{"compound": "Hf5As5O2", "space_group": "C2/m, No. 12", "method": "DFT (PBEsol)", "formation energy [eV per atom]": -1.44}
{"compound": "In2AlAs3", "space_group": "P3m1", "method": "PET-OMAD-S (machine-learned potential)", "formation energy [eV per atom]": -0.25}
{"compound": "Ge2Si5C5", "space_group": "Cm", "method": "revPBE+D3(BJ)", "remark": "doubtful: it includes the strain energy of another functional's geometry", "formation energy [eV per atom]": 0.48}
{"compound": "Zr2CN", "space_group": "P-3m1, No. 164", "method": "DFT (PBEsol)", "remark": "doubtful: it includes the strain energy of another functional's geometry", "formation energy [eV per atom]": -1.46}